r²SCAN on HSE06 geometries run on monoclinic HfO2 (space group P21/c, #14), pair made of Al incorporated on the Hf sublattice and In incorporated on the Hf sublattice, charge -1, spin 1/2, about C1 symmetry, nucleus: O with 1 Al at 1.87 Å and 1 Hf at 2.13 Å, with the most spin (remark: this charge is never the stable one) finished: oxygen-17 quadrupole coupling constant (QCC) = -9.67 MHz, ∫(ρ↑ − ρ↓) dV over the atom's Voronoi cell = 0.562 electrons